Calculated properties

Crystal & Case & Functional & Remark & Infrared band strength per cell for out-of-plane polarisation [km/mol] \\
\hline
OH-terminated α-cristobalite SiO2(101) with 4.9 single Si-OH groups per nm² & band of the antisymmetric Si-O stretch of O bonded to two Si (one mode per cell) at the reacting site before the step O-SiMe3* + MgCp2 → O-Mg(C5H5)* + Si(C5H5)Me3 (earlier: SiMe3(NMe2) binds at O-H and loses NMe2 as HNMe2), slab model with a cell area of 1.6 nm² & PBEsol & not checked against measurements & 310 \\